DFT results

With r²SCAN on r²SCAN+rVV10 geometries, we obtain for 2H-MoTe₂ (P63/mmc) with a substitutional Zr_Mo density of 5.4×10²⁰ cm⁻³ (4.17% of the Mo sublattice) (bulk layered crystal, periodic array of neutral dopants, at the undoped r2SCAN+rVV10 lattice, site symmetry mm2, no spin-orbit coupling) (remark: not checked against measurements; another form is close in energy, and other methods may prefer it; its carriers are neither clearly free nor bound; the valence band edge is ill-defined) a computed mean energy of the majority-spin in-gap impurity band above the valence band maximum of 0.80 eV, a computed minimum energy E_min of the impurity-derived majority-spin gap states (vs. VBM) of 0.63 eV, a computed in-gap impurity band (IB) upper edge for majority spin (VBM = 0) of 0.90 eV, an electron occupancy of the in-gap impurity band in the majority-spin channel of 0.0 %, a percentage zirconium character of the dopant-induced in-gap band in the majority spin channel of 1 % and a weight on the first coordination shell of Zr of the majority-spin impurity band (IB) within the bandgap of 5 %.
With TASK on r²SCAN geometries, we obtain for heavily doped ZnTe (F-43m) with 1.56% substitution of Zn by Ga ([Ga] = 2.8×10²⁰ cm⁻³) (periodic array of neutral dopants, at the undoped r2SCAN+rVV10 lattice, no spin-orbit coupling) (remark: not checked against measurements) a computed mean energy of the majority-spin in-gap impurity band above the valence band maximum of 1.81 eV, a computed minimum energy E_min of the impurity-derived majority-spin gap states (vs. VBM) of 1.61 eV, a computed in-gap impurity band (IB) upper edge for majority spin (VBM = 0) of 1.86 eV, an electron occupancy of the in-gap impurity band in the majority-spin channel of 100 %, a percentage gallium character of the dopant-induced in-gap band in the majority spin channel of 31 % and a weight on the first coordination shell of Ga of the majority-spin impurity band (IB) within the bandgap of 51 %.
Calculations on heavily doped AlSb (F-43m) with 1.56% substitution of Al by Sn ([Sn] = 2.7×10²⁰ cm⁻³) (periodic array of neutral dopants, at the undoped r2SCAN+rVV10 lattice, no spin-orbit coupling) with LAK on r²SCAN geometries (remark: not checked against measurements) yield a computed mean energy of the majority-spin in-gap impurity band above the valence band maximum of 1.45 eV, a computed minimum energy E_min of the impurity-derived majority-spin gap states (vs. VBM) of 1.18 eV, a computed in-gap impurity band (IB) upper edge for majority spin (VBM = 0) of 1.52 eV, an electron occupancy of the in-gap impurity band in the majority-spin channel of 87 %, a percentage tin character of the dopant-induced in-gap band in the majority spin channel of 20 % and a weight on the first coordination shell of Sn of the majority-spin impurity band (IB) within the bandgap of 48 %.
Calculations on α-Ga₂O₃ (R-3c) doped with W on 6.25% of the Ga sites (2.6×10²¹ cm⁻³) (periodic array of neutral dopants, at the undoped r2SCAN lattice, no spin-orbit coupling) with HSE06 on r²SCAN geometries (remark: not checked against measurements) yield a computed mean energy of the majority-spin in-gap impurity band above the valence band maximum of 3.72 eV, a computed minimum energy E_min of the impurity-derived majority-spin gap states (vs. VBM) of 3.65 eV, a computed in-gap impurity band (IB) upper edge for majority spin (VBM = 0) of 3.85 eV, an electron occupancy of the in-gap impurity band in the majority-spin channel of 100 %, a percentage tungsten character of the dopant-induced in-gap band in the majority spin channel of 78 % and a weight on the first coordination shell of W of the majority-spin impurity band (IB) within the bandgap of 13 %.
With LAK on r²SCAN geometries, we obtain for 3C-SiC (F-43m) with Cd on 3.12% of the Si sites (1.5×10²¹ cm⁻³) (periodic array of neutral dopants, at the undoped r2SCAN lattice, no spin-orbit coupling) (remark: not checked against measurements; the valence band edge is ill-defined) a computed mean energy of the majority-spin in-gap impurity band above the valence band maximum of 0.21 eV, a computed minimum energy E_min of the impurity-derived majority-spin gap states (vs. VBM) of 0.11 eV, a computed in-gap impurity band (IB) upper edge for majority spin (VBM = 0) of 0.32 eV, an electron occupancy of the in-gap impurity band in the majority-spin channel of 100 %, a percentage cadmium character of the dopant-induced in-gap band in the majority spin channel of 15 % and a weight on the first coordination shell of Cd of the majority-spin impurity band (IB) within the bandgap of 34 %.
With LAK on r²SCAN geometries, we obtain for heavily doped GaP (F-43m) with 3.12% substitution of Ga by Ge ([Ge] = 7.7×10²⁰ cm⁻³) (periodic array of neutral dopants, at the undoped r2SCAN lattice, no spin-orbit coupling) (remark: not checked against measurements; its carriers are neither clearly free nor bound) a computed mean energy of the majority-spin in-gap impurity band above the valence band maximum of 2.20 eV, a computed minimum energy E_min of the impurity-derived majority-spin gap states (vs. VBM) of 1.83 eV, a computed in-gap impurity band (IB) upper edge for majority spin (VBM = 0) of 2.34 eV, an electron occupancy of the in-gap impurity band in the majority-spin channel of 71 %, a percentage germanium character of the dopant-induced in-gap band in the majority spin channel of 25 % and a weight on the first coordination shell of Ge of the majority-spin impurity band (IB) within the bandgap of 36 %.
Calculations on GaSb (space group F-43m) doped with C to 1.1×10²¹ cm⁻³ (6.25% substitution of Ga) (periodic array of neutral dopants, at the undoped r2SCAN+rVV10 lattice, no spin-orbit coupling) with HSE06 on r²SCAN geometries (remark: not checked against measurements; its carriers are neither clearly free nor bound) yield a computed mean energy of the majority-spin in-gap impurity band above the valence band maximum of 0.66 eV, a computed minimum energy E_min of the impurity-derived majority-spin gap states (vs. VBM) of -0.01 eV, a computed in-gap impurity band (IB) upper edge for majority spin (VBM = 0) of 0.79 eV, an electron occupancy of the in-gap impurity band in the majority-spin channel of 75 %, a percentage carbon character of the dopant-induced in-gap band in the majority spin channel of 13 % and a weight on the first coordination shell of C of the majority-spin impurity band (IB) within the bandgap of 42 %.
Calculations on thallium-doped 4H-SiC (P6_3mc) containing 3.0×10²¹ cm⁻³ of substitutional Tl_Si (6.25% of that sublattice) (periodic array of neutral dopants, site beside 4 C (hexagonal), at the undoped r2SCAN lattice, site symmetry 3m, no spin-orbit coupling) with TASK on r²SCAN geometries (remark: not checked against measurements; another form is close in energy, and other methods may prefer it; its carriers are neither clearly free nor bound; the valence band edge is ill-defined) yield a computed mean energy of the majority-spin in-gap impurity band above the valence band maximum of 0.27 eV, a computed minimum energy E_min of the impurity-derived majority-spin gap states (vs. VBM) of -0.37 eV, a computed in-gap impurity band (IB) upper edge for majority spin (VBM = 0) of 0.65 eV, an electron occupancy of the in-gap impurity band in the majority-spin channel of 76 %, a percentage thallium character of the dopant-induced in-gap band in the majority spin channel of 20 % and a weight on the first coordination shell of Tl of the majority-spin impurity band (IB) within the bandgap of 53 %.
With TASK on r²SCAN geometries, we obtain for ZnO (space group P63mc) doped with 2.6×10²¹ cm⁻³ V (6.25% of the Zn sublattice) (periodic array of neutral dopants, at the undoped r2SCAN lattice, no spin-orbit coupling) (remark: not checked against measurements; dopant states pin the Fermi level, so the carrier count is an estimate) a computed mean energy of the majority-spin in-gap impurity band above the valence band maximum of 1.90 eV, a computed minimum energy E_min of the impurity-derived majority-spin gap states (vs. VBM) of 1.89 eV, a computed in-gap impurity band (IB) upper edge for majority spin (VBM = 0) of 1.94 eV, an electron occupancy of the in-gap impurity band in the majority-spin channel of 100 %, a percentage vanadium character of the dopant-induced in-gap band in the majority spin channel of 84 % and a weight on the first coordination shell of V of the majority-spin impurity band (IB) within the bandgap of 10 %.